Calculated properties

DFT-PBE predicts that La3LuO6 in P3m1, no. 156 has a calculated band gap E_g of 3.8 eV.